Simulation summary

According to PBEsol, Cu2 Zr3 [I4/mmm, no. 139] has a volume of 17.9 Å³/atom.